## Zn3HgSTe3 (Amm2)
DFT-r2SCAN results
formation energy: -0.51 eV/atom

## PbSiS4 (I-4)
optB88-vdW results
remark: doubtful: it relaxed to a cell whose proportions differ from the given one's by over 8%
formation energy: -0.50 eV/atom